Q: What does hybrid DFT (HSE06) give for a (11-20) slab of MoCrC in P3m1 (7.3-Å-thick slab)?
A: The calculated electronic band gap is 0.00 eV.

Task: estimate the hybrid DFT (HSE06) result for Hf substituting for Ba in BaAuZn2Ga in I4mm (1 in 5).
Answer: ΔE_sub 1.71 eV

Q: What does DFT (r2SCAN) give for neutral helium at an interstitial site (He_{i}) in LaY5As6 in C2/m (supercell size: 36 atoms)?
A: The maximum host-atom displacement is 0.083 angstrom.

Q: What does hybrid DFT (HSE06) give for arsenic substituting for sulfur (AsS) (site 2 of 2) in ZnIn2S2Se2 in P1 (1 of 10 replaced) (remark: doubtful: it includes the strain energy of another functional's geometry)?
A: The ΔE_sub is 1.93 eV.

Task: estimate the DD-r2SCANH result for indium substituting for gallium (InGa) in Ga2Si2O7 in C2/m (1 of 8 replaced).
Answer: calculated width of the largest electronic gap close to EF 7.289 eV and calculated ε(lowest unoccupied) − ε(highest occupied) 7.289 eV

Q: What does DFT (r2SCAN) give for bromine substituting for tellurium (BrTe) in Hf2Te3 in R-3 (1 of 18 replaced)?
A: The ΔE_sub is 0.20 eV.

Task: estimate the hybrid DFT (HSE06) result for FePd2Pt2 in Cm.
Answer: calculated electronic band gap 0.00 eV

Task: estimate the r2SCAN+SOC result for a (100) slab of La4GeSb in P2_1/m (12.2-Å-thick slab).
Answer: WF 2.36 eV

Q: What does DFT (LDA) give for the neutral lanthanum vacancy (VLa) (next to 2 As and 4 Se) in La2AsSe in P4/mmm (supercell size: 32 atoms)?
A: The mean density of states in a window of roughly ±0.4 eV centred on EF is 0.305 states/eV per atom.

Task: estimate the rev-vdW-DF2 result for the (100) surface of CdHg2STe2 in Imm2 (11.2 Å film).
Answer: ionization energy 5.09 eV

Task: estimate the hybrid DFT (HSE06) result for a (100) slab of RbNaO in P4/nmm (8.1-Å-thick slab).
Answer: calculated electronic band gap 1.59 eV

Task: estimate the DFT-PBEsol result for BaZnSe2 in P4_2/m.
Answer: effective mass of electrons 0.30 m₀

Q: What does B1WC give for LaCu2BiO2Se2 in P4mm?
A: The calculated width of the largest electronic gap close to EF is 1.032 eV and the calculated ε(lowest unoccupied) − ε(highest occupied) is 1.032 eV.

Q: What does PET-OMat-S (machine-learned potential) give for a neutral nickel antisite on the phosphorus site (NiP) (site 2 of 3) in Sr2CuNi3P4 in P-4m2 (30-site supercell, all Δμ = 0 relative to the elemental phases)?
A: The ΔEf is 1.18 eV.

Task: estimate the r2SCANh result for InGa3P3Sb in Pmm2.
Answer: calculated width of the largest electronic gap close to EF 0.789 eV and calculated ε(lowest unoccupied) − ε(highest occupied) 0.789 eV

Task: estimate the DFT (r2SCAN) result for gallium substituting for aluminum (GaAl) in Nb6WAl in Pm-3 (1 of 4 replaced).
Answer: lattice parameter a 5.193 angstrom, average distance from the dopant site to its 12 nearest neighbors 2.913 angstrom and lattice volume change on a per-atom basis -0.137 %